First-principles data

r2SCAN+rVV10//rev-vdW-DF2 run on SiH2N(CH3)2(ads) → N(CH3)2(ads) + SiH2(ads) on NbSi2(10-12) with Si termination (remark: the same calculation in rev-vdW-DF2 missed its lab check; the barrier may be too low, as DFT didn't follow the whole path) finished: forward barrier Ea,fwd, referenced to the adsorbed reactant = 0.49 eV
rev-vdW-DF2//r2SCAN+rVV10 run on Ru(0001) slab, initially bare, with Br surface coverage of 5.3 atoms per square nanometre, removal of one surface atom as RuBr3(g), 0.76 nm² surface cell (remark: not checked against measurements; an upper bound) finished: energy cost of removal at the easiest site found, with any ligands abstracted from the surface = 10.03 eV
r2SCAN-D4/SMD//B3LYP-D4 with no outer waters run on the aqueous conversion of [Ti(OH)4(H2O)2] (distorted octahedral, singlet) to [Ti(OH)4] (tetrahedral, singlet), balanced by liquid water (remark: not checked against measurements) finished: ΔG°(25 °C) = -17.3 kJ mol⁻¹
optB88-vdW//rev-vdW-DF2 run on the reaction (CH3)3CNH* → (CH3)3CN* + H* on Mo(111) (remark: the same calculation in rev-vdW-DF2 missed its lab check) finished: forward barrier Ea,fwd, referenced to the adsorbed reactant = 1.00 eV
PBEsol run on isolated Al adatom on cubic L1_2 Al3Zr(111) with mixed Al/Zr termination, non-reconstructed surface (remark: not checked against measurements) finished: E_f^eff at 300 °C (relative to stoichiometric bulk) = 0.99 eV
rev-vdW-DF2//r2SCAN+rVV10 run on amorphous HfF4, reaction Hf(CH3)* + 3 F* → Hf vacancy + HfF3(CH3)(g) at a top Hf atom (originally bonded to 6 F), 1.39 nm² cell (remark: not checked against measurements; one site of one small amorphous model) finished: E_des(etch product) = 2.13 eV
PBE0-D3(BJ)//ωB97X-D3(BJ) run on the gas-phase ion-pair formation e⁻ + SnF2Br → SnFBr⁺ + F⁻ + e⁻ (remark: not checked against measurements) finished: Eth (thermochemical, 0 K) = 9.58 eV
r2SCAN+rVV10 run on SiO2(101) (α-cristobalite, 4.9 F/nm²), etch step (*O)3SiF + CH3F(g) → (*O)2SiF2 + *OCH3 (CH3F breaking the Si-O back bond), 1.63 nm² surface cell finished: Δμz per cell (surface with adsorbed products − initial surface, z pointing out of the surface) = 0.25 e Å